DFT results

Compound, Space group, Case, Functional, Remark, Result
Ca6SnGeO2, P4/mmm, +2.4% biaxial strain in the (001) plane, PBE+D3(BJ), -, V/N 21.9 Å³ per atom
trigonal CuBiAsCl, P3m1, -, PET-MAD-S 1.6+D3(BJ) (machine-learned potential), -, V/N 26.8 Å³ per atom
rhombohedral In₂CS, R3m, -, LDA, doubtful, ΔH_f 0.22 eV/atom
SrPbBi4O8, Amm2, -, r²SCAN, doubtful: it includes the strain energy of another functional's geometry, ΔH_f -1.41 eV/atom
CuAu-I-type Ga₂SbAs, -, "+1.6% biaxial strain in (100), no Poisson relaxation", PET-OMat-S (machine-learned potential), without LO-TO splitting, maximum zone-center phonon frequency (no LO-TO splitting) 223 cm-1
hexagonal rhenium ditelluride, P6₃/mmc, -, LDA, -, density of electronic states g(E) within roughly 0.2 eV on either side of the Fermi level 0.922 states/eV per atom
cubic MoCoSi, F4̄3m, -, r²SCAN, -, density of electronic states g(E) within roughly 0.2 eV on either side of the Fermi level 0.997 states/eV per atom; Fermi velocity averaged over the Fermi surface 1.997 10⁵ m/s; spin polarisation in the vicinity of the Fermi level 84.84 %; maximum local spin moment 0.490 μ_B
trigonal NbMoN₂, P3̄m1, -, PBE, -, elastic constant C13 186.7 GPa; elastic constant C33 758.5 GPa; elastic constant C44 256.5 GPa; polycrystalline Poisson's ratio ν (Hill average) 0.239; polycrystalline P-wave velocity 8.374 km s⁻¹; isotropic aggregate V_S 4.907 km s⁻¹
hexagonal LaAu₂, P6/mmm, -, AM05, -, density of electronic states g(E) within roughly 0.2 eV on either side of the Fermi level 0.807 states/eV per atom; Fermi velocity averaged over the Fermi surface 4.621 10⁵ m/s
monoclinic In₂GaPAs₂, Cm, +2% biaxial strain parallel to (001), r2SCAN+D4, -, strain energy 7.106 meV atom⁻¹; mean in-plane stress σ_∥ (positive = tensile) 2.209 GPa
NbZr5N6, C2/m, -, PET-MAD-S 1.6 (machine-learned potential), -, ΔH_f -1.83 eV/atom
Li2ScTaCo4, R-3m, -, MACE-MPA-0 (machine-learned potential), -, elastic constant C44 45.56 GPa